Calculated properties

MgV4O8 [Pm] by HSE06 → theoretical lowest direct bandgap 1.47 eV